1. CoNiGa2 (P4/mmm): PBEsol+DMFT maximum long-time d-shell magnetic moment in the paramagnetic phase 0.385 Bohr magnetons, largest instantaneous d-shell magnetic moment 1.403 Bohr magnetons, m*/m_band 1.556
2. Ni5Al3 (#65), +3% biaxial strain in the (010) plane, other dimensions held: optB88-vdW calculated Eg 0.0 eV
3. Sr2PtAl (Amm2): AM05 (remark: doubtful: it includes the strain energy of another functional's geometry) formation energy per atom -0.5 eV per atom
4. In3AlAs2Sb2 (#25), +3% uniaxial strain along [010], other dimensions held: PBEsol wavenumber of the lowest-lying optical phonon at the Brillouin zone centre (negative if imaginary) 37.00 cm^-1
5. MgZr (#129): PBEsol density of states within about 0.2 eV of the Fermi energy 0.641 states/eV per atom, mean Fermi velocity ⟨vF⟩ 4.324 10⁵ m/s, intraband plasma frequency ωp (isotropic average) 4.312 eV, basal-plane Drude plasma energy ħω_p 4.582 eV, bare c-axis plasma frequency ωp,c 3.713 eV, mean ρ0 × λ over crystal directions 14.42 10⁻¹⁶ Ω m²
6. AlB2N3 (P3m1), at 3 GPa: r²SCAN0 calculated Eg 5.5 eV
7. VW2 (#164): PBEsol electron-phonon resistivity at 300 K 4 micro-ohm cm
8. CsCoSe2 (C2/m): PBEsol+U V/N 23 Å³/atom
9. AlIn3N4 (#215): PET-MAD-S 1.6 (machine-learned potential) mixing enthalpy with respect to F-43m AlN and F-43m InN 37.97 meV/atom
10. NiPt2Zn (#123), on the lattice of NiCu2Zn: WC (remark: doubtful) mean Fermi velocity ⟨vF⟩ 3.800 10⁵ m/s
11. TeOSe (#11): MACE-MPA-0+D3(BJ) (machine-learned potential) V/N 21 Å³/atom
12. HgBe3S3Se (R3m): r²SCAN+D3(BJ) reciprocal of the direction-averaged inverse hole effective mass 0.698 m₀
13. 1T-titanium(IV) telluride, +1% uniaxial strain along [1-100]: r2SCAN density of states within about 0.2 eV of the Fermi energy 0.425 states/eV per atom, mean Fermi velocity ⟨vF⟩ 3.933 10⁵ m/s
14. KNaHgF6 (#149): PBEsol formation energy per atom -1.7 eV per atom
15. VNbO5 (#129): PET-OMat-S+D3(BJ) (machine-learned potential) incompressibility 57 GPa
16. Ni2PtAg3Bi6 (#148), +1% biaxial strain in the (0001) plane: OFR2 calculated Eg 0.0 eV